Computed values

SnPbTeSe(21-34) slab (R3m, no. 160) | r²SCAN+rVV10 | surface formation energy: 0.40 J/m²
GaRhSc2(110) slab (P4/mmm, no. 123) | r²SCAN+rVV10 | surface formation energy: 1.63 J/m²
C15 Fe2Zr(100) slab (Fd-3m, no. 227) | r²SCAN | surface formation energy: 2.50 J/m²
Co3Fe5(310) slab (Im-3m, no. 229) | RPBE | surface formation energy: 2.40 J/m²
Nb2ZrC(021) slab (Cmmm, no. 65) | r²SCAN+rVV10 | surface formation energy: 2.59 J/m²
NbP(110) slab (I41md, no. 109) | r²SCAN | surface formation energy: 2.30 J/m²
beta-MoB(010) slab | r²SCAN+rVV10 | surface formation energy: 3.16 J/m²
Sc4AgIn3 (P4/mmm), (111) surface | r²SCAN | surface formation energy: 1.19 J/m²
TaSbO4 (P-1), (1-20) surface | r²SCAN | surface formation energy: 0.63 J/m²
Al2Fe3Mn(131) slab (Cmmm, no. 65) | r²SCAN | surface formation energy: 1.86 J/m²
Sn5Te6 (C2/m), (131) surface | r²SCAN | surface formation energy: 0.18 J/m²
RhLa16Si11(112) slab (P-4, no. 81) | r²SCAN | surface formation energy: 0.96 J/m²
PtY3O(041) slab (Cmcm, no. 63) | r²SCAN+rVV10 | surface formation energy: 1.28 J/m²
PrGaO3 (Pnma), (121) surface | r²SCAN | surface formation energy: 1.29 J/m²
Zn3HgS4(210) slab (P-43m, no. 215) | r²SCAN+rVV10 | surface formation energy: 0.66 J/m²
LiIn2PSe2 (I-4m2), (001) surface | r²SCAN+rVV10 (remark: may be polar) | surface formation energy: 1.08 J/m²